Al5As3Se3 (Pmm2, orthorhombic); r2SCAN meta-GGA; computed band gap 1.7 eV